LaNi2Al5 (Immm), Mn substituting for Ni, 1 in 8 by DFT (r2SCAN) -> energy of substitution 1.67 eV
VNi14Ge (P4/mmm), neutral O interstitial, 32-atom cell by DFT (r2SCAN) -> max. displacement of host atoms 0.319 Å
tin mercury selenide (Sn5HgSe6) (C2/m), neutral vacant Se site (site 1 of 2), 36-atom cell, from the pure elements by GAM (remark: doubtful: it includes the strain energy of another functional's geometry) -> energy of formation -0.31 eV
Y4SiAs2Se (I-4m2) by DFT (PBEsol) (remark: without LO-TO splitting) -> maximum zone-center phonon frequency (no LO-TO splitting) 278 1/cm
Au2Bi3 intermetallic (P63/mmc), neutral vacant Bi site (6-fold site), 30-atom cell by DFT (PBEsol) -> density of electronic states g(E) within roughly 0.4 eV on either side of the Fermi level 0.440 states/eV per atom
Lu2Au2In (P4/mbm), Cu substituting for Au, 1 in 12 by DFT (r2SCAN) -> density of electronic states g(E) within roughly 0.4 eV on either side of the Fermi level 0.514 states/eV per atom
YRuZn2 intermetallic (I4/mmm) by DFT (PBEsol) -> C13 98.59 GPa, C33 149.5 GPa, C44 56.75 GPa, Poisson's ratio from the Hill-averaged bulk and shear moduli 0.369, v_L (polycrystal) 4.519 km s⁻¹, transverse acoustic velocity v_T in polycrystalline form 2.057 km s⁻¹
ordered GaSe0.75S0.25 (C2/m), neutral antisite Se on the Ga sublattice (site 4 of 4), 32-atom cell, from the pure elements by HSE06+D3(BJ) (remark: doubtful: it includes the strain energy of another functional's geometry) -> energy of formation 2.77 eV
K2NiF4-type distrontium ruthenate, substitutional P impurity at the O site (next to 1 Ru), 1 in 20 by hybrid DFT (HSE06) -> density of electronic states g(E) within roughly 0.4 eV on either side of the Fermi level 0.242 states/eV per atom
rock-salt NbC (Fm-3m), Bi substituting for Nb, 1 in 16 by DFT (r2SCAN) -> a-axis lattice constant 4.525 Å, ⟨d_NN⟩ (dopant site, 6-fold coordination) 2.348 Å, relative change in volume per atom 2.901 %
W2SSe3 (Imm2), neutral W interstitial, 24-atom cell, from the pure elements by vdW-DF (remark: doubtful: it includes the strain energy of another functional's geometry) -> energy of formation 5.55 eV
zinc hexafluorostannate (ZnSnF6) (R-3), substitutional Pb impurity at the Sn site, 1 in 4 by DFT (r2SCAN) -> a-axis lattice constant 5.146 Å, c lattice constant 14.04 Å, ⟨d_NN⟩ (dopant site, 6-fold coordination) 2.074 Å, relative change in volume per atom 1.036 %